In experiments on F2Sr (Fm-3m), the cohesive energy is 5.28 eV per atom (heats of formation). In experiments on F2Sr (fluorite, Fm-3m), the density is 4.24 g/cm³. With r2SCAN meta-GGA, we obtain for cubic F₂Sr (treated as non-magnetic) a D_calc of 4.30 g/cm3 and a cohesive energy of the solid of 5.42 eV/atom.
With r2SCAN meta-GGA, we obtain for Al₄FeTc₃ (Pmma, No. 51) a D_calc of 6.82 g/cm3, a decomposition energy ΔE_d (compound minus competing phases) of 129 meV per atom, a cohesive energy of the solid of 5.05 eV/atom and a total density of states (TDOS) at E_F of 0.56 per eV per atom.
With r2SCAN meta-GGA, we obtain for BaAu2Ga2 (Pnma) a D_calc of 9.67 g/cm3, a decomposition energy ΔE_d (compound minus competing phases) of 14 meV per atom, a cohesive energy of the solid of 3.52 eV/atom and a total density of states (TDOS) at E_F of 0.57 per eV per atom.
Calculations on LaMg₅Pd₂ (Immm, No. 71) with r2SCAN meta-GGA yield a D_calc of 4.45 g/cm3, a decomposition energy ΔE_d (compound minus competing phases) of 23 meV per atom, a cohesive energy of the solid of 3.04 eV/atom and a total density of states (TDOS) at E_F of 0.57 per eV per atom.
Calculations on AsCuOSm (P4/nmm, No. 129) with HSE06 hybrid DFT yield a D_calc of 7.45 g/cm3 and a decomposition energy ΔE_d (compound minus competing phases) of 43 meV per atom.
Calculations on Mo₂NiP (P2₁/m, No. 11) with r2SCAN meta-GGA yield a D_calc of 8.82 g/cm3, a decomposition energy ΔE_d (compound minus competing phases) of 129 meV per atom, a cohesive energy of the solid of 5.13 eV/atom and a total density of states (TDOS) at E_F of 0.61 per eV per atom.
When NZr (Fm-3m) is measured, the density is 7.349 g/cm³ (NaCl type, X-ray density) and the cohesive energy is 7.48 eV per atom (NaCl type). Calculations on cubic NZr with r2SCAN meta-GGA yield a D_calc of 7.25 g/cm3, a cohesive energy of the solid of 7.17 eV/atom and a total density of states (TDOS) at E_F of 0.324 per eV per atom.
With r2SCAN0, we obtain for Ag₈Bi₇F₃₂Os (C2/m, No. 12) a D_calc of 7.23 g/cm3.
Calculations on Ag₂C₂O₆Zn (R3̄, No. 148) with r2SCAN meta-GGA yield a D_calc of 5.46 g/cm3, a decomposition energy ΔE_d (compound minus competing phases) of 35 meV per atom and a cohesive energy of the solid of 4.73 eV/atom.
In experiments on NaAsS2 (P21/c), the density is 2.86 g/cm³ (monoclinic, directly measured density). Calculations on NaAsS2 (P21/c) with r2SCAN+rVV10 yield a D_calc of 2.96 g/cm3, a decomposition energy ΔE_d (compound minus competing phases) of -43 meV per atom and a cohesive energy of the solid of 3.30 eV/atom.
Calculations on Be₃O₄Sr (P6̄2c, No. 190) with r2SCAN meta-GGA yield a D_calc of 3.64 g/cm3, a decomposition energy ΔE_d (compound minus competing phases) of -11 meV per atom and a cohesive energy of the solid of 6.04 eV/atom.
Calculations on AsBSi₂ (I4̄2d, No. 122) with r2SCAN meta-GGA yield a D_calc of 3.63 g/cm3 and a decomposition energy ΔE_d (compound minus competing phases) of 18 meV per atom.
With r2SCAN+rVV10, we obtain for Cs₂CuNbSe₄ (Fddd, No. 70) a D_calc of 4.65 g/cm3, a decomposition energy ΔE_d (compound minus competing phases) of -16 meV per atom and a cohesive energy of the solid of 4.07 eV/atom.
Calculations on GaNb₅Sb₂ (I4/mcm, No. 140) with r2SCAN meta-GGA yield a D_calc of 8.83 g/cm3, a decomposition energy ΔE_d (compound minus competing phases) of 10 meV per atom, a cohesive energy of the solid of 5.38 eV/atom and a total density of states (TDOS) at E_F of 0.45 per eV per atom.
Calculations on Hf3TiC4 (Pm-3m) with r2SCAN meta-GGA yield a D_calc of 10.95 g/cm3, a decomposition energy ΔE_d (compound minus competing phases) of 47 meV per atom, a cohesive energy of the solid of 7.79 eV/atom and a total density of states (TDOS) at E_F of 0.12 per eV per atom.
With r2SCAN meta-GGA, we obtain for CuNbN2 (R-3m) a D_calc of 6.18 g/cm3, a decomposition energy ΔE_d (compound minus competing phases) of 137 meV per atom and a cohesive energy of the solid of 5.56 eV/atom.
With r2SCAN meta-GGA, we obtain for CN₃Zr₄ (R3̄m, No. 166) a D_calc of 7.05 g/cm3, a decomposition energy ΔE_d (compound minus competing phases) of 14 meV per atom, a cohesive energy of the solid of 7.31 eV/atom and a total density of states (TDOS) at E_F of 0.29 per eV per atom.
With r2SCAN meta-GGA, we obtain for L12 MnNi₃ a D_calc of 8.59 g/cm3, a decomposition energy ΔE_d (compound minus competing phases) of -33 meV per atom, a cohesive energy of the solid of 4.50 eV/atom and a total density of states (TDOS) at E_F of 0.44 per eV per atom.
Calculations on Fe13Ir3 (Pm-3m) with r2SCAN meta-GGA yield a D_calc of 10.86 g/cm3, a decomposition energy ΔE_d (compound minus competing phases) of 0 meV per atom, a cohesive energy of the solid of 5.26 eV/atom and a total density of states (TDOS) at E_F of 0.36 per eV per atom.
With r2SCAN meta-GGA, we obtain for O₃₂RuSn₃Zr₁₂ (R3m, No. 160) a D_calc of 6.40 g/cm3, a decomposition energy ΔE_d (compound minus competing phases) of 69 meV per atom and a cohesive energy of the solid of 6.81 eV/atom.
With GGA-PBEsol, we obtain for Ti6CO2 (P-31m) a D_calc of 5.05 g/cm3, a decomposition energy ΔE_d (compound minus competing phases) of 41 meV per atom and a total density of states (TDOS) at E_F of 0.86 per eV per atom.
Calculations on GaO₅SbSr (C2/c, No. 15) with r2SCAN meta-GGA yield a D_calc of 5.54 g/cm3, a decomposition energy ΔE_d (compound minus competing phases) of -8 meV per atom and a cohesive energy of the solid of 4.90 eV/atom.
With r2SCAN+rVV10, we obtain for Ge₂Na₄Te₅ (P1̄, No. 2) a D_calc of 4.34 g/cm3, a decomposition energy ΔE_d (compound minus competing phases) of -24 meV per atom and a cohesive energy of the solid of 2.98 eV/atom.
As measured, AlAs (F-43m) has a density of 3.76 g/cm³ (cubic, 300 K) and a cohesive energy of 178.1 kcal/mol, or 3.862 eV per atom (atomization energy per formula unit). Calculations on B3 AlAs with r2SCAN meta-GGA yield a D_calc of 3.70 g/cm3, a decomposition energy ΔE_d (compound minus competing phases) of -626 meV per atom and a cohesive energy of the solid of 3.86 eV/atom.